Computed values

1. CdK$_6$Te$_4$ (space group No. 186): r2SCAN+rVV10 mean phonon frequency (K) 103 cm-1, mean phonon frequency (Cd) 94 cm-1, mean phonon frequency (Te) 77 cm-1
2. Rh2O3(II)-type Fe$_2$O$_3$ (space group No. 60), at 600 K: r2SCAN+U lattice thermal conductivity 4.5 W/(m K), isotopically pure lattice thermal conductivity 4.5 W/(m K), lattice thermal conductivity in 100 nm grains 3.7 W/(m K), lattice thermal diffusivity 1.1 mm²/s, isochoric heat capacity 3.91 MJ/(m³ K), heat capacity weighted anharmonic linewidth percent of frequency 5.2
3. Ba3InRhO6 (space group R-3c), at 300 K: r2SCAN meta-GGA lattice thermal conductivity (a) 4.7 W/(m K), lattice thermal conductivity (b) 4.7 W/(m K), lattice thermal conductivity (c) 8.1 W/(m K)
4. Sr2Ag(PO4)2 (space group C2/m), at 300 K: r2SCAN meta-GGA frequency below which heat is carried (50%) 54 cm-1, frequency below which heat is carried (90%) 177 cm-1